First-principles data

Cd7ZnS8 in P3m1, (11-20)-plane biaxial strain: -0.8%; LDA; theoretical bandgap energy 0.97 eV
Re2O4Cl5 in P1, +1.5% biaxial strain in the (001) plane; PBEsol (remark: doubtful); m_e* 3.83 m_e
SnSSe in P-3m1, (0001)-plane biaxial strain: +1.5%; PBE+D3(BJ); mean atomic volume 24.4 Å³/atom
MnFe2Co4Ni5 in Pmm2, (001)-plane biaxial strain: +1.6%; LDA; density of states within about 0.4 eV of the Fermi energy 1.143 states/eV per atom; spin polarization around the Fermi energy -26.22 %; highest spin magnetic moment among all atomic sites 2.737 Bohr magnetons
KTiOSe in Pmm2, (100)-plane biaxial strain: +1.5%; SCAN; total magnetic moment per atom 0.25 μ_B/atom
InGa2Sb3 in Cm, Cm configuration, 44% heteroatomic pairs; PW91 (remark: doubtful: it includes the strain energy of another functional's geometry); formation energy per atom -0.13 eV per atom
CaSnS3 in R3m; PET-OMat-S (machine-learned potential) (remark: without LO-TO splitting); ω_max(Γ) 294 1/cm
NaLiS2 in P3m1; PBEsol; mean atomic volume 19.1 Å³/atom
GeSn2C3 in C2/m; PET-OMAD-S (machine-learned potential); mean atomic volume 15.3 Å³/atom
Sc4Al3N7 in R-3m, +2% biaxial strain in the (0001) plane; r2SCAN; directionally averaged hole effective mass (harmonic mean) 0.450 m_e; strain energy E_s 13.36 meV atom⁻¹; average in-plane stress (σ_xx + σ_yy)/2 (tensile > 0) 10.58 GPa
Li3Al2Bi2 in C2/m, -2.4% biaxial strain in the (100) plane; PBEsol; mean atomic volume 22.3 Å³/atom
Al2TaNbO8 in Imm2; PBE (remark: doubtful: it includes the strain energy of another functional's geometry); formation energy per atom -2.84 eV per atom